Relaxed structures from a DFT study of the N vacancy at the threading edge (a-type) dislocation in GaN (P63mc)

They can include metastable forms and reference structures, such as a clean host or a free molecule. Learned potentials proposed many of the starting structures, and made any amorphous part.

The defect in the dipole's cell (Ga340N339, charge +1), relaxed in r2SCAN:
679
Lattice="27.1075 0 -0.0001 1.6682 27.6389 -0.0003 0 0 10.3674" pbc="T T T"
Ga 19.421 0.19 0
Ga 22.775 0.184 0.001
Ga 26.19 0.342 0.003
Ga 16.023 0.367 0
Ga 2.492 0.524 0
Ga 21.203 13.924 0
Ga 22.729 16.597 0
Ga 27.017 19.847 0.007
Ga 2.959 20.034 0.001
Ga 15.444 20 -0.001
Ga 6.075 20.145 -0.001
Ga 28.202 22.674 0.002
Ga 4.352 22.829 -0.001
Ga 22.735 25.034 0.015
Ga 19.265 25.245 0.004
Ga 26.257 25.251 0.012
Ga 2.55 25.427 0.001
Ga 15.875 25.443 0
Ga 25.06 22.556 0.103
Ga 24.172 19.171 0.343
N 21.167 8.386 1.945
N 24.302 8.398 1.945
N 18.045 8.467 1.945
N 27.417 8.507 1.943
N 14.96 8.62 1.941
N 3.352 8.724 1.936
N 11.952 8.836 1.928
N 6.185 9.132 1.891
N 9.137 9.214 1.879
N 19.666 11.22 1.939
N 22.723 11.16 1.937
N 25.78 11.233 1.936
N 1.677 11.444 1.935
N 16.641 11.38 1.938
N 13.649 11.583 1.933
N 4.609 11.763 1.921
N 7.65 11.928 1.913
N 10.713 11.85 1.916
N 24.241 13.943 1.927
N 21.218 13.961 1.933
N 18.225 14.138 1.936
N 27.227 14.164 1.934
N 15.238 14.345 1.936
N 3.08 14.451 1.932
N 6.117 14.627 1.928
N 12.256 14.553 1.93
N 9.201 14.658 1.927
N 22.755 16.66 1.921
N 25.689 16.838 1.927
N 19.802 16.87 1.93
N 16.824 17.105 1.939
N 1.532 17.16 1.937
N 4.571 17.342 1.936
N 13.813 17.285 1.938
N 7.658 17.418 1.936
N 10.753 17.397 1.936
N 21.505 19.555 1.917
N 18.519 19.838 1.942
N 26.929 19.839 1.946
N 2.925 20.035 1.944
N 15.453 20.01 1.943
N 6.062 20.145 1.944
N 12.348 20.126 1.944
N 9.211 20.174 1.944
N 24.889 22.375 1.944
N 20.539 22.469 1.946
N 22.773 0.146 1.969
N 19.426 0.155 1.97
N 16.026 0.333 1.964
N 26.179 0.295 1.965
N 2.485 0.485 1.963
N 12.632 0.53 1.963
N 5.887 0.667 1.967
N 9.248 0.689 1.967
N 17.804 2.936 1.961
N 21.116 2.874 1.96
N 24.433 2.905 1.961
N 0.698 3.04 1.961
N 14.44 3.097 1.96
N 4.115 3.236 1.965
N 11.033 3.299 1.964
N 7.577 3.456 1.978
N 19.513 5.636 1.954
N 22.763 5.613 1.954
N 16.25 5.736 1.955
N 26.035 5.671 1.956
N 2.253 5.821 1.959
N 12.934 5.91 1.957
N 5.667 6.091 1.97
N 9.518 6.189 1.967
N 28.177 22.635 1.956
N 17.288 22.665 1.951
N 4.345 22.808 1.953
N 14.061 22.81 1.952
N 7.597 22.893 1.952
N 10.833 22.892 1.952
N 22.739 24.981 1.988
N 19.262 25.213 1.971
N 26.227 25.179 1.972
N 2.54 25.385 1.961
N 15.874 25.416 1.961
N 5.906 25.551 1.96
N 9.227 25.618 1.96
N 12.537 25.569 1.96
Ga 19.449 2.018 2.59
Ga 22.776 2.007 2.591
Ga 26.147 2.138 2.591
Ga 16.085 2.175 2.591
Ga 2.445 2.324 2.593
Ga 12.694 2.372 2.592
Ga 5.878 2.522 2.596
Ga 9.28 2.549 2.595
Ga 21.131 4.72 2.589
Ga 24.41 4.75 2.589
Ga 17.857 4.783 2.588
Ga 0.624 4.875 2.59
Ga 14.547 4.935 2.587
Ga 4.012 5.069 2.596
Ga 11.158 5.138 2.591
Ga 7.557 5.316 2.633
Ga 19.58 7.478 2.59
Ga 22.738 7.452 2.59
Ga 25.897 7.508 2.59
Ga 1.917 7.643 2.592
Ga 16.446 7.576 2.589
Ga 13.358 7.731 2.588
Ga 4.952 7.856 2.593
Ga 10.366 7.94 2.586
Ga 21.178 10.217 2.591
Ga 24.273 10.227 2.591
Ga 18.104 10.304 2.59
Ga 27.347 10.339 2.59
Ga 15.074 10.463 2.587
Ga 3.253 10.56 2.586
Ga 12.084 10.672 2.582
Ga 6.172 10.929 2.584
Ga 9.167 10.993 2.58
Ga 19.67 13.043 2.59
Ga 22.725 12.974 2.59
Ga 25.793 13.05 2.589
Ga 16.665 13.219 2.586
Ga 1.689 13.276 2.586
Ga 13.679 13.423 2.583
Ga 4.648 13.576 2.586
Ga 7.668 13.724 2.585
Ga 10.703 13.656 2.584
Ga 24.27 15.729 2.595
Ga 21.214 15.762 2.597
Ga 18.234 15.968 2.587
Ga 27.265 15.983 2.593
Ga 15.257 16.186 2.586
Ga 3.11 16.276 2.587
Ga 6.137 16.442 2.588
Ga 12.252 16.376 2.586
Ga 9.202 16.473 2.587
Ga 22.887 18.44 2.561
Ga 19.89 18.674 2.59
Ga 25.578 18.655 2.555
Ga 16.915 18.943 2.588
Ga 1.453 18.987 2.593
Ga 13.863 19.117 2.587
Ga 4.53 19.167 2.588
Ga 7.647 19.243 2.587
Ga 10.767 19.224 2.587
Ga 18.796 21.661 2.596
Ga 26.575 21.664 2.576
Ga 15.622 21.84 2.587
Ga 2.758 21.862 2.585
Ga 5.997 21.975 2.587
Ga 9.216 22.006 2.587
Ga 12.423 21.958 2.586
Ga 24.536 24.172 2.582
Ga 20.913 24.283 2.603
Ga 17.501 24.491 2.591
Ga 27.997 24.468 2.585
Ga 4.265 24.642 2.588
Ga 14.164 24.645 2.588
Ga 7.582 24.73 2.588
Ga 10.869 24.73 2.588
Ga 22.767 26.882 2.593
Ga 26.175 27.026 2.588
Ga 19.347 27.057 2.592
Ga 2.489 27.222 2.59
Ga 15.949 27.253 2.591
Ga 5.889 27.394 2.59
Ga 12.576 27.414 2.59
Ga 9.24 27.465 2.59
Ga 7.686 8.43 2.711
Ga 21.729 21.246 2.732
N 21.132 4.735 4.547
N 17.861 4.797 4.546
N 24.409 4.769 4.547
N 0.62 4.901 4.548
N 14.556 4.952 4.546
N 19.585 7.478 4.537
N 22.738 7.457 4.537
N 25.891 7.512 4.535
N 1.902 7.64 4.53
N 16.458 7.57 4.533
N 13.384 7.716 4.526
N 4.925 7.835 4.521
N 10.409 7.91 4.513
N 7.697 8.141 4.508
N 21.179 10.213 4.532
N 24.277 10.225 4.532
N 18.101 10.29 4.531
N 27.354 10.331 4.53
N 15.071 10.443 4.528
N 3.264 10.544 4.525
N 12.08 10.652 4.521
N 6.191 10.884 4.504
N 9.157 10.954 4.496
N 19.662 13.028 4.527
N 22.73 12.973 4.527
N 25.804 13.047 4.526
N 16.654 13.196 4.528
N 1.705 13.262 4.526
N 13.666 13.401 4.526
N 4.666 13.551 4.518
N 10.691 13.634 4.516
N 7.672 13.703 4.513
N 21.207 15.749 4.523
N 24.279 15.746 4.523
N 18.224 15.944 4.525
N 27.271 15.978 4.528
N 15.247 16.163 4.53
N 3.122 16.257 4.526
N 6.144 16.427 4.525
N 12.242 16.358 4.527
N 9.199 16.459 4.524
N 22.789 18.425 4.461
N 19.862 18.66 4.515
N 25.651 18.683 4.477
N 16.907 18.925 4.533
N 1.479 18.979 4.532
N 13.859 19.104 4.534
N 4.541 19.158 4.533
N 7.649 19.237 4.533
N 10.765 19.216 4.533
N 26.61 21.657 4.54
N 15.641 21.839 4.547
N 2.758 21.866 4.545
N 5.995 21.981 4.544
N 9.216 22.011 4.543
N 12.429 21.96 4.544
N 24.547 24.264 4.549
N 7.583 24.747 4.55
N 10.871 24.744 4.55
N 19.449 2.039 4.555
N 22.779 2.031 4.555
N 16.087 2.201 4.553
N 26.15 2.174 4.552
N 2.447 2.359 4.556
N 12.696 2.4 4.556
N 5.88 2.546 4.565
N 9.279 2.57 4.565
N 4.01 5.099 4.557
N 11.165 5.161 4.555
N 7.567 5.327 4.589
N 21.994 21.272 4.562
N 18.861 21.656 4.556
N 20.933 24.291 4.573
N 17.515 24.504 4.557
N 27.999 24.5 4.555
N 4.264 24.664 4.551
N 14.17 24.66 4.552
N 22.768 26.905 4.568
N 19.351 27.082 4.559
N 26.182 27.076 4.554
N 2.492 27.259 4.554
N 15.952 27.278 4.555
N 5.891 27.422 4.556
N 12.576 27.435 4.556
N 9.241 27.486 4.556
Ga 19.421 0.191 5.184
Ga 22.776 0.186 5.185
Ga 26.192 0.345 5.185
Ga 16.023 0.367 5.184
Ga 2.493 0.525 5.183
Ga 12.63 0.562 5.183
Ga 5.892 0.692 5.182
Ga 9.251 0.711 5.182
Ga 21.116 2.897 5.18
Ga 24.436 2.935 5.18
Ga 17.801 2.961 5.179
Ga 0.703 3.076 5.18
Ga 14.44 3.126 5.178
Ga 4.119 3.273 5.18
Ga 11.033 3.332 5.178
Ga 7.58 3.467 5.181
Ga 19.513 5.645 5.177
Ga 22.762 5.624 5.178
Ga 16.254 5.745 5.173
Ga 26.033 5.686 5.176
Ga 2.249 5.837 5.173
Ga 12.941 5.919 5.167
Ga 5.672 6.113 5.168
Ga 9.512 6.224 5.162
Ga 21.166 8.381 5.18
Ga 24.301 8.393 5.18
Ga 18.045 8.455 5.178
Ga 27.417 8.498 5.18
Ga 14.966 8.602 5.177
Ga 3.35 8.704 5.179
Ga 11.964 8.812 5.173
Ga 6.226 9.075 5.16
Ga 9.118 9.159 5.151
Ga 22.724 11.148 5.182
Ga 19.658 11.2 5.181
Ga 25.789 11.219 5.182
Ga 1.693 11.422 5.178
Ga 16.63 11.356 5.178
Ga 13.641 11.557 5.174
Ga 4.637 11.732 5.173
Ga 10.698 11.821 5.17
Ga 7.657 11.902 5.169
Ga 21.207 13.933 5.184
Ga 24.251 13.932 5.187
Ga 18.205 14.109 5.18
Ga 27.25 14.138 5.182
Ga 15.222 14.317 5.177
Ga 3.109 14.424 5.178
Ga 12.24 14.529 5.176
Ga 6.132 14.607 5.176
Ga 9.199 14.64 5.175
Ga 22.738 16.638 5.185
Ga 19.773 16.843 5.185
Ga 25.712 16.829 5.189
Ga 1.564 17.14 5.186
Ga 16.805 17.078 5.18
Ga 4.589 17.326 5.181
Ga 13.8 17.265 5.18
Ga 7.664 17.407 5.179
Ga 10.747 17.384 5.179
Ga 21.408 19.554 5.176
Ga 18.488 19.823 5.183
Ga 27.011 19.85 5.193
Ga 2.957 20.034 5.185
Ga 15.442 19.999 5.182
Ga 6.073 20.145 5.181
Ga 12.344 20.12 5.181
Ga 9.213 20.173 5.18
Ga 20.616 22.458 5.195
Ga 17.309 22.67 5.182
Ga 28.207 22.678 5.195
Ga 4.353 22.829 5.183
Ga 14.067 22.819 5.182
Ga 7.601 22.906 5.181
Ga 10.836 22.902 5.181
Ga 22.739 25.035 5.2
Ga 19.265 25.245 5.19
Ga 26.262 25.262 5.197
Ga 2.552 25.429 5.186
Ga 15.875 25.443 5.184
Ga 5.913 25.579 5.182
Ga 9.23 25.638 5.182
Ga 12.537 25.589 5.182
Ga 25.092 22.597 5.314
Ga 24.14 19.334 5.368
N 16.028 0.331 7.148
N 26.187 0.31 7.148
N 2.488 0.489 7.147
N 12.632 0.53 7.147
N 17.804 2.937 7.144
N 21.115 2.876 7.144
N 24.434 2.908 7.145
N 0.702 3.045 7.144
N 14.441 3.096 7.144
N 4.116 3.238 7.148
N 11.033 3.298 7.148
N 19.512 5.637 7.138
N 22.763 5.614 7.138
N 16.25 5.736 7.139
N 26.036 5.674 7.139
N 2.254 5.824 7.143
N 12.934 5.909 7.141
N 21.167 8.388 7.129
N 24.302 8.4 7.128
N 18.044 8.466 7.128
N 27.417 8.51 7.127
N 14.96 8.619 7.125
N 3.352 8.725 7.119
N 11.951 8.835 7.112
N 6.186 9.132 7.074
N 9.137 9.214 7.062
N 19.664 11.217 7.122
N 22.724 11.165 7.122
N 25.779 11.239 7.121
N 1.677 11.446 7.119
N 16.639 11.377 7.122
N 13.648 11.581 7.117
N 4.61 11.762 7.105
N 10.713 11.85 7.099
N 7.65 11.928 7.096
N 21.213 13.955 7.115
N 24.24 13.962 7.115
N 18.218 14.13 7.12
N 27.227 14.169 7.117
N 15.235 14.342 7.12
N 3.083 14.449 7.116
N 6.118 14.626 7.112
N 12.254 14.552 7.114
N 9.201 14.657 7.111
N 22.735 16.676 7.105
N 19.776 16.855 7.117
N 25.694 16.887 7.12
N 16.813 17.102 7.123
N 1.546 17.161 7.122
N 4.577 17.341 7.12
N 13.808 17.285 7.121
N 7.66 17.418 7.12
N 10.751 17.397 7.12
N 21.372 19.516 7.097
N 18.467 19.839 7.124
N 27.02 19.857 7.125
N 2.962 20.042 7.125
N 15.433 20.012 7.125
N 6.075 20.147 7.126
N 12.342 20.127 7.126
N 9.213 20.175 7.126
N 20.581 22.448 7.148
N 24.971 22.484 7.136
N 17.299 22.663 7.137
N 28.198 22.65 7.143
N 4.354 22.813 7.137
N 14.064 22.811 7.136
N 7.601 22.895 7.136
N 10.835 22.893 7.136
N 2.547 25.394 7.145
N 15.876 25.415 7.145
N 5.909 25.554 7.144
N 9.228 25.619 7.144
N 12.538 25.569 7.144
N 19.426 0.158 7.153
N 22.775 0.154 7.153
N 5.889 0.668 7.151
N 9.249 0.69 7.151
N 7.578 3.456 7.161
N 5.668 6.091 7.154
N 9.518 6.188 7.151
N 24.118 19.603 7.161
N 22.749 24.993 7.173
N 19.27 25.206 7.155
N 26.248 25.221 7.156
Ga 19.448 2.02 7.774
Ga 22.775 2.013 7.774
Ga 26.151 2.147 7.775
Ga 16.085 2.174 7.774
Ga 2.447 2.327 7.777
Ga 12.694 2.372 7.776
Ga 5.878 2.523 7.78
Ga 9.28 2.55 7.779
Ga 21.13 4.722 7.772
Ga 17.857 4.784 7.771
Ga 24.41 4.753 7.773
Ga 0.625 4.878 7.774
Ga 14.547 4.934 7.77
Ga 4.013 5.07 7.779
Ga 11.158 5.138 7.775
Ga 7.558 5.316 7.816
Ga 19.58 7.478 7.773
Ga 22.738 7.454 7.774
Ga 25.897 7.51 7.774
Ga 1.917 7.645 7.775
Ga 16.446 7.575 7.772
Ga 13.358 7.73 7.772
Ga 4.952 7.857 7.776
Ga 10.366 7.939 7.77
Ga 21.178 10.219 7.774
Ga 24.273 10.231 7.774
Ga 18.103 10.302 7.773
Ga 27.346 10.343 7.773
Ga 15.072 10.461 7.771
Ga 3.252 10.561 7.77
Ga 12.084 10.671 7.765
Ga 6.172 10.928 7.768
Ga 9.167 10.992 7.764
Ga 19.667 13.04 7.773
Ga 22.727 12.982 7.773
Ga 25.791 13.06 7.771
Ga 16.661 13.214 7.77
Ga 1.687 13.279 7.768
Ga 13.677 13.421 7.767
Ga 4.649 13.574 7.77
Ga 7.668 13.723 7.768
Ga 10.702 13.655 7.768
Ga 21.206 15.759 7.768
Ga 24.269 15.766 7.763
Ga 18.22 15.957 7.773
Ga 27.258 15.996 7.761
Ga 15.25 16.183 7.769
Ga 3.115 16.273 7.772
Ga 6.14 16.441 7.771
Ga 12.249 16.375 7.77
Ga 9.202 16.472 7.77
Ga 22.791 18.453 7.8
Ga 19.822 18.663 7.78
Ga 25.637 18.724 7.799
Ga 16.886 18.942 7.773
Ga 1.495 18.994 7.772
Ga 13.852 19.117 7.771
Ga 4.549 19.167 7.772
Ga 7.653 19.243 7.771
Ga 10.765 19.224 7.771
Ga 18.818 21.651 7.775
Ga 26.589 21.663 7.753
Ga 15.627 21.839 7.769
Ga 2.768 21.866 7.767
Ga 6.002 21.977 7.77
Ga 9.218 22.007 7.77
Ga 12.424 21.958 7.77
Ga 24.564 24.219 7.777
Ga 20.929 24.271 7.787
Ga 17.506 24.488 7.775
Ga 28.001 24.478 7.766
Ga 4.268 24.646 7.771
Ga 14.166 24.645 7.772
Ga 7.584 24.732 7.772
Ga 10.87 24.731 7.772
Ga 22.767 26.889 7.776
Ga 26.186 27.05 7.774
Ga 19.35 27.053 7.776
Ga 2.492 27.228 7.774
Ga 15.95 27.252 7.774
Ga 5.89 27.396 7.774
Ga 12.576 27.414 7.774
Ga 9.24 27.466 7.774
Ga 7.686 8.429 7.895
Ga 21.823 21.186 7.872
N 19.449 2.038 9.739
N 22.779 2.031 9.739
N 16.087 2.201 9.736
N 26.15 2.172 9.737
N 2.447 2.359 9.74
N 12.696 2.4 9.739
N 5.88 2.546 9.749
N 9.279 2.57 9.748
N 21.132 4.734 9.731
N 17.861 4.797 9.73
N 24.409 4.768 9.731
N 0.62 4.9 9.732
N 14.555 4.952 9.73
N 4.01 5.098 9.741
N 11.165 5.161 9.739
N 19.584 7.477 9.72
N 22.738 7.455 9.721
N 25.892 7.511 9.719
N 1.903 7.639 9.714
N 16.458 7.569 9.717
N 13.384 7.716 9.71
N 4.926 7.834 9.705
N 10.409 7.91 9.697
N 7.697 8.141 9.692
N 21.177 10.211 9.715
N 24.277 10.223 9.715
N 18.1 10.288 9.715
N 27.355 10.328 9.713
N 15.071 10.443 9.712
N 3.266 10.541 9.709
N 12.08 10.652 9.704
N 6.192 10.883 9.687
N 9.158 10.954 9.68
N 19.658 13.023 9.711
N 22.728 12.968 9.71
N 25.808 13.04 9.708
N 16.653 13.196 9.712
N 1.712 13.254 9.709
N 13.666 13.401 9.71
N 4.668 13.55 9.702
N 10.692 13.634 9.7
N 7.673 13.703 9.696
N 21.196 15.733 9.698
N 24.279 15.732 9.696
N 18.223 15.945 9.712
N 27.29 15.959 9.7
N 15.246 16.163 9.714
N 3.127 16.256 9.711
N 6.146 16.427 9.708
N 12.242 16.358 9.711
N 9.2 16.459 9.708
N 22.788 18.394 9.725
N 25.679 18.644 9.737
N 19.869 18.665 9.714
N 16.908 18.926 9.721
N 1.488 18.978 9.72
N 13.859 19.105 9.72
N 4.544 19.158 9.719
N 7.65 19.237 9.718
N 10.765 19.216 9.718
N 22.007 21.28 9.729
N 26.611 21.648 9.726
N 18.86 21.655 9.736
N 15.641 21.838 9.729
N 2.759 21.865 9.73
N 5.995 21.981 9.728
N 9.217 22.011 9.727
N 12.429 21.96 9.727
N 17.515 24.504 9.741
N 27.998 24.499 9.739
N 4.264 24.664 9.735
N 7.583 24.747 9.734
N 10.871 24.744 9.734
N 14.17 24.66 9.736
N 19.351 27.082 9.742
N 26.181 27.073 9.743
N 2.491 27.259 9.739
N 15.952 27.278 9.739
N 5.891 27.421 9.74
N 12.576 27.435 9.74
N 9.241 27.486 9.74
N 7.567 5.327 9.773
N 20.933 24.294 9.756
N 24.548 24.258 9.751
N 22.768 26.904 9.752
Ga 9.512 6.224 10.346
Ga 6.226 9.074 10.344
Ga 9.118 9.159 10.335
Ga 21.429 19.572 10.345
Ga 20.619 22.452 10.349
Ga 12.63 0.562 10.366
Ga 5.892 0.691 10.366
Ga 9.251 0.711 10.366
Ga 21.116 2.896 10.364
Ga 24.436 2.934 10.364
Ga 17.801 2.961 10.363
Ga 0.702 3.075 10.365
Ga 14.44 3.125 10.362
Ga 4.119 3.272 10.364
Ga 11.033 3.332 10.361
Ga 7.58 3.467 10.364
Ga 19.513 5.645 10.361
Ga 22.762 5.623 10.362
Ga 16.253 5.744 10.357
Ga 26.033 5.685 10.36
Ga 2.249 5.836 10.357
Ga 12.941 5.919 10.35
Ga 5.673 6.112 10.352
Ga 21.166 8.379 10.363
Ga 24.301 8.391 10.364
Ga 18.045 8.454 10.362
Ga 27.417 8.495 10.364
Ga 14.966 8.602 10.361
Ga 3.351 8.702 10.363
Ga 11.964 8.812 10.357
Ga 22.723 11.144 10.365
Ga 19.656 11.197 10.365
Ga 25.791 11.214 10.365
Ga 1.696 11.417 10.362
Ga 16.63 11.356 10.362
Ga 13.641 11.557 10.358
Ga 4.638 11.731 10.356
Ga 10.699 11.821 10.354
Ga 7.658 11.902 10.353
Ga 24.252 13.921 10.363
Ga 18.205 14.109 10.364
Ga 27.257 14.126 10.363
Ga 15.221 14.317 10.361
Ga 3.11 14.423 10.362
Ga 12.24 14.529 10.36
Ga 6.133 14.607 10.36
Ga 9.2 14.64 10.359
Ga 19.777 16.843 10.364
Ga 25.73 16.781 10.358
Ga 1.565 17.137 10.365
Ga 16.806 17.078 10.364
Ga 4.591 17.326 10.365
Ga 13.8 17.265 10.364
Ga 7.665 17.407 10.363
Ga 10.748 17.384 10.363
Ga 18.492 19.826 10.365
Ga 12.345 20.121 10.366
Ga 9.214 20.173 10.365
Ga 17.31 22.67 10.36
Ga 14.067 22.819 10.364
Ga 7.601 22.907 10.365
Ga 10.836 22.902 10.364
Ga 5.912 25.578 10.366
Ga 9.23 25.638 10.366
Ga 12.537 25.589 10.365
